W2N3Cl3 (space group Pm)
functional: rev-vdW-DF2
remark: doubtful
electron effective mass m*: 1.48 m₀

C4H15B11Br6Ge (space group P-1)
functional: r2SCAN+D3(BJ)
electron effective mass m*: 1.00 m₀

tetragonal calcium titanate, under uniaxial strain of +1.5% in the [110] direction
functional: AM05
remark: doubtful
electron effective mass m*: 0.74 m₀

lead metasilicate (space group Pmmn, #59)
functional: LMBJ
electron effective mass m*: 0.51 m₀

Li₂HgGeS₂Se₂ (space group Fmm2, #42), +2% biaxial strain in (001), no Poisson relaxation
functional: LDA
electron effective mass m*: 0.16 m₀

ScGaO₃ (space group Pmn2₁, #31)
functional: HSE06
electron effective mass m*: 0.87 m₀

C₄H₉PO₄S (space group Pc, #7)
functional: LDA
electron effective mass m*: 3.33 m₀

zinc blende SiGe, under uniaxial strain of -1.2% in the [001] direction
functional: PBEsol
remark: doubtful: the gap is so narrow that the bands may be inverted
electron effective mass m*: 0.27 m₀